Computed values

non-crystalline HfO2 carrying 6.7 fluorine atoms per nm² of surface, surface Hf atom (bonded to 3 O and 3 F, and to O of the adsorbate; 2.5 Å below the adsorbate-free surface's top heavy atom) beside reacted acetic acid (split into C2H3O2 (on Hf) and H (on O)), coverage 0.84 per nm²; r2SCAN on r2SCAN+rVV10 geometries (remark: one small patch, and a learned potential made the glass; the surface is metastable, as it has a lower form; other products may be lower); Bader charge of Hf (ground state): 2.74 e; Bader charge of Hf (with the core hole, counting its charge): 2.91 e